bare NiSi(010), in the setting Pnma, whose b is the shortest axis, N atom (bonded to 2 C and Zr; one of 2 alike) of intact adsorbed Zr(NMe2)4, coverage 0.44 per nm²; r²SCAN ΔSCF on r²SCAN+rVV10 geometries (remark: its lab check passed, but had no case like this; the thin slab distorts; the surface is metastable, as it has a lower form; partly dissociated, with a bond stretched by over 18%); core-level N 1s binding energy (from the Fermi level, calibrated to one measured line) 397.98 eV
monoclinic HfO₂(010) sandwiched between TiN(001) electrodes, N atom (bonded to 5 Ti at 2.01 to 2.11 Å; 2.2 Å from the defect's centre; 2.0 Å into the electrode from the electrode's outer plane) at a Ti vacancy (4.2 Å into the electrode from the electrode's outer plane) in a stack; r²SCAN ΔSCF (remark: atoms' shifts narrowly missed their lab check; one small model of the interface; the stack has a lower, rebuilt form); core-level N 1s binding energy (from the Fermi level, calibrated to one measured line) 396.62 eV; core-level N 1s binding-energy shift (relative to the mean line inside the electrode without the defect) -0.41 eV
AlN(101̄0) with coadsorbed NH₂ and H, one on each first-layer Al and N atom, respectively, surface N atom (bonded to H and Al, and to Si of the adsorbate; accepting an H bond from N; level with the adsorbate-free surface's top heavy atom) beside the adsorbed product of the step N-H* + SiCl4 → N-SiCl3* + HCl, areal coverage of 1.08 per square nanometer; r²SCAN ΔSCF on r²SCAN+rVV10 geometries (remark: its lab check passed, but had no case like this; the product may have lower forms); core-level N 1s binding energy (from the vacuum level of the adsorbate-free surface, calibrated to one measured line) 401.01 eV; core-level N 1s binding-energy shift (relative to the substrate's own line) 0.14 eV; initial-state part of the N 1s shift (relative to the substrate's own line) -0.40 eV; final-state (screening) part of the N 1s shift (relative to the substrate's own line) 0.54 eV
bare monoclinic ZrO2(-111), N atom (in C4H12HfN2; bonded to 2 C and Hf, and to Zr of the surface; one of 2 alike) of the adsorbed product of the step Hf(NMe2)3* → Hf(NMe2)2* + NMe2* (earlier: Hf(NMe2)4 dissociates at its bond to NMe2), coverage 0.75 per nm²; PBEsol ΔSCF on r²SCAN+rVV10 geometries (remark: its lab check passed, but had no case like this; the product may have lower forms); core-level N 1s binding energy (from the vacuum level of the adsorbate-free surface, calibrated to one measured line) 403.53 eV
bare TiN(100) surface, N atom (bonded to 2 C and Sn; N-C 1.44 Å, N-Sn 2.02 Å) of intact adsorbed Sn(NMe2)4, areal coverage of 0.86 per square nanometer; r²SCAN ΔSCF on r²SCAN+rVV10 geometries (remark: its lab check passed, but had no case like this; at best metastable, as a reacted form is lower; the hole is probably overscreened in this small cell; a charge-transfer final state, so the main line may lie higher); core-level N 1s binding energy (from the Fermi level, calibrated to one measured line) 399.54 eV; core-level N 1s binding-energy shift (relative to the substrate's own line) 2.33 eV; final-state (screening) part of the N 1s shift (relative to the substrate's own line) 1.59 eV
Ru(0001) fully covered with fcc-site H, N atom (bonded to 2 C and Si) of intact adsorbed SiH3(NMe2), areal coverage of 0.99 per square nanometer; RPBE ΔSCF on r²SCAN+rVV10 geometries (remark: its lab check passed, but had no case like this); core-level N 1s binding energy (from the Fermi level, calibrated to one measured line) 398.56 eV
monoclinic HfO2(001) between Ti3AlC(001) electrodes, added N atom (bonded to 6 Ti at 2.00 to 2.08 Å; 2.1 Å into the electrode from the electrode's outer plane) at N on C's site (2.1 Å into the electrode from the electrode's outer plane) in a stack; PBEsol ΔSCF on r²SCAN geometries (remark: atoms' shifts narrowly missed their lab check; one small model of the interface; the stack's own moments are left out); core-level N 1s binding energy (from the Fermi level, calibrated to one measured line) 397.50 eV
p(2×2) asymmetric-dimer phase of clean Si₀.₅Ge₀.₅(100), N atom (in FN; bonded to F, and to Si and Ge of the surface) of reacted NF3 (split into FN (on Ge and Si), F (on Si) and F (on Ge)), areal coverage of 0.82 per square nanometer; HSE06 ΔSCF on r²SCAN+rVV10 geometries (remark: one random arrangement of the alloy; other products may be lower; less sure, as electrons probably drifted into a level that the hole pulls down); core-level N 1s binding energy (from the vacuum level of the adsorbate-free surface, calibrated to one measured line) 403.93 eV
fluorinated m-HfO₂(1̄11) at a coverage of 18.3 F atoms nm⁻², N atom (bonded to 2 H and N, and to Hf of the surface; donating an H bond to F; one of 2 alike) of intact adsorbed N2H4, areal coverage of 0.76 per square nanometer; r²SCAN ΔSCF on r²SCAN+rVV10 geometries (remark: its lab check passed, but had no case like this; the surface is metastable, as it has a lower form; a bond of the surface opens); core-level N 1s binding energy (from the vacuum level of the adsorbate-free surface, calibrated to one measured line) 407.82 eV
a-Al₂O₃-coated a-In₃GaZn₂O₈, added N atom (bonded to 1 O at 1.47 Å and 3 In at 2.17 to 2.19 Å; 7.0 Å into the amorphous In3GaZn2O8 from the interface) at an O vacancy with added N (charge +1; 7.0 Å into the amorphous In3GaZn2O8 from the interface) in a stack; HSE06 ΔSCF (remark: atoms' shifts narrowly missed their lab check; one small model of the interface; includes a wider rearrangement of the stack); core-level N 1s binding energy (from the valence band maximum of amorphous In3GaZn2O8, calibrated to one measured line) 395.78 eV
bare β-Si3N4(10-10), surface N atom (bonded to H and 2 Si; donating an H bond to N; level with the adsorbate-free surface's top heavy atom) beside reacted Hf(NMe2)4 (split into C6H17HfN3 (on N and Si), H (on N) and C2H6N (on Si)), coverage 0.76 per nm²; r²SCAN ΔSCF on r²SCAN+rVV10 geometries (remark: its lab check passed, but had no case like this; other products may be lower); core-level N 1s binding energy (from the vacuum level of the adsorbate-free surface, calibrated to one measured line) 403.31 eV; core-level N 1s binding-energy shift (relative to the substrate's own line) -0.20 eV; initial-state part of the N 1s shift (relative to the substrate's own line) -0.47 eV; final-state (screening) part of the N 1s shift (relative to the substrate's own line) 0.27 eV
pristine (101) facet of anatase TiO₂, N atom (in C4H12HfN2; bonded to 2 C and Hf) of the adsorbed product of the step Hf(NMe2)3* → Hf(NMe2)2* + NMe2* (earlier: Hf(NMe2)4 dissociates at its bond to NMe2), areal coverage of 0.86 per square nanometer; HSE06 ΔSCF on r²SCAN+rVV10 geometries (remark: its lab check passed, but had no case like this; the product may have lower forms); core-level N 1s binding energy (from the vacuum level of the adsorbate-free surface, calibrated to one measured line) 402.99 eV
clean (100) surface of germanium with p(2×2) ordering of buckled dimers, N atom (bonded to 2 C and Si, and to Ge of the surface; one of 2 alike) of intact adsorbed SiH(NMe2)3, areal coverage of 0.78 per square nanometer; HSE06 ΔSCF on r²SCAN+rVV10 geometries (remark: its lab check passed, but had no case like this); core-level N 1s binding energy (from the vacuum level of the adsorbate-free surface, calibrated to one measured line) 405.12 eV
SiO2 on 4H-SiC(11-20), added N atom (bonded to 3 Si at 1.78 to 1.79 Å; 2.5 Å into the 4H-SiC from the interface) at N on C's site with added H (charge 0; 2.1 Å into the 4H-SiC from the interface) in a stack; HSE06 ΔSCF (remark: atoms' shifts narrowly missed their lab check; one small model of the interface); core-level N 1s binding energy (from the valence band maximum of 4H-SiC, calibrated to one measured line) 395.96 eV
bare MgO(100) surface, N atom (bonded to 2 C and W, and to Mg of the surface; one of 2 alike) of intact adsorbed W(NtBu)2(NMe2)2, areal coverage of 0.57 per square nanometer; HSE06 ΔSCF on r²SCAN+rVV10 geometries (remark: its lab check passed, but had no case like this); core-level N 1s binding energy (from the vacuum level of the adsorbate-free surface, calibrated to one measured line) 402.43 eV
layer of (100)-oriented o-Hf₀.₅Zr₀.₅O₂ with an amorphous SiO₂ underlayer, added N atom (bonded to 1 Zr at 1.95 Å and 2 Hf at 2.00 to 2.59 Å; 0.8 Å into the orthorhombic Hf0.5Zr0.5O2 from the interface) at an O vacancy with added N (charge -1; 0.8 Å into the orthorhombic Hf0.5Zr0.5O2 from the interface) in a stack; r²SCAN ΔSCF on HSE06 geometries (remark: atoms' shifts narrowly missed their lab check; one small model of the interface; the alloy is an ordered stand-in); core-level N 1s binding energy (from the valence band maximum of orthorhombic Hf0.5Zr0.5O2, calibrated to one measured line) 392.47 eV
α-cristobalite SiO₂(101) slab with single (Q3) silanols at a coverage of 4.9 nm⁻², N atom (in a molecule with no bond to the surface; bonded to 2 C and W; accepting an H bond from O; one of 2 alike) of intact adsorbed W(NtBu)2(NMe2)2, areal coverage of 0.61 per square nanometer; HSE06 ΔSCF on r²SCAN+rVV10 geometries (remark: its lab check passed, but had no case like this); core-level N 1s binding energy (from the vacuum level of the adsorbate-free surface, calibrated to one measured line) 403.97 eV
bare (110)-oriented molybdenum surface, N atom (bonded to 2 C and Hf, and to Mo of the surface; one of 3 alike) of intact adsorbed Hf(NEtMe)4, areal coverage of 0.65 per square nanometer; r²SCAN ΔSCF on r²SCAN+rVV10 geometries (remark: its lab check passed, but had no case like this); core-level N 1s binding energy (from the Fermi level, calibrated to one measured line) 398.65 eV
bare Ir(111), N atom (in C8H20N2Si; bonded to 2 C and Si, and to Ir of the surface) of reacted SiH2(NEt2)2 (split into C8H20N2Si (on Ir) and 2 × H (on Ir)), coverage 0.63 per nm²; PBEsol ΔSCF on r²SCAN+rVV10 geometries (remark: its lab check passed, but had no case like this; other products may be lower); core-level N 1s binding energy (from the Fermi level, calibrated to one measured line) 398.95 eV
clean (100) surface of silicon with p(2×2) ordering of buckled dimers, N atom (bonded to 2 C and Si, and to Si of the surface; one of 2 alike) of intact adsorbed SiH2(NEt2)2, areal coverage of 0.42 per square nanometer; r²SCAN ΔSCF on r²SCAN+rVV10 geometries (remark: its lab check passed, but had no case like this; partly dissociated, with a bond stretched by over 18%; at best metastable, as a reacted form is lower); core-level N 1s binding energy (from the vacuum level of the adsorbate-free surface, calibrated to one measured line) 403.98 eV
amorphous HfO2 on amorphous In2O3, added N atom (bonded to 1 In at 2.07 Å and 3 Hf at 2.12 to 2.25 Å; 1.5 Å into the amorphous HfO2 from the interface) at an O vacancy with 2 N in place of 2 O beside it (charge +3; spin moment 1 μB; 1.0 Å into the amorphous In2O3 from the interface) in a stack; PBEsol ΔSCF on HSE06 geometries (remark: atoms' shifts narrowly missed their lab check; one small model of the interface; the mean of any spin-split line; includes a wider rearrangement of the stack; an unsure alignment; atoms move off their sites; the defect has rebonded away from its first site); core-level N 1s binding energy (from the valence band maximum of amorphous In2O3, calibrated to one measured line) 394.86 eV
bare (110)-oriented tantalum surface, N atom (in H3NSi3; bonded to 3 Si, and to 2 Ta of the surface) of reacted trisilylamine (split into H3NSi3 (on Ta) and 6 × H (on Ta)), areal coverage of 0.81 per square nanometer; r²SCAN ΔSCF on r²SCAN+rVV10 geometries (remark: its lab check passed, but had no case like this; other products may be lower); core-level N 1s binding energy (from the Fermi level, calibrated to one measured line) 397.84 eV
amorphous InGaZnO₄ bearing 6.9 OH groups per square nanometer, N atom (in C8H18N2W; bonded to C and W, and to Ga of the surface) of the adsorbed product of the step O-H* + O-W(NtBu)2(NMe2)* → (O)2W(NtBu)2* + HNMe2 (earlier: W(NtBu)2(NMe2)2 binds at O-H and loses NMe2 as HNMe2), areal coverage of 0.86 per square nanometer; r²SCAN ΔSCF on r²SCAN+rVV10 geometries (remark: its lab check passed, but had no case like this; one small patch, and a learned potential made the glass; the surface is metastable, as it has a lower form; the product may have lower forms); core-level N 1s binding energy (from the vacuum level of the adsorbate-free surface, calibrated to one measured line) 402.41 eV
bare, unpassivated (001) surface of the C54 polymorph of TiSi₂, N atom (bonded to H, C and Si) of intact adsorbed SiH2(NHtBu)2, areal coverage of 0.64 per square nanometer; r²SCAN ΔSCF on r²SCAN+rVV10 geometries (remark: its lab check passed, but had no case like this; the thin slab distorts; the surface is metastable, as it has a lower form; at best metastable, as a reacted form is lower); core-level N 1s binding energy (from the Fermi level, calibrated to one measured line) 398.60 eV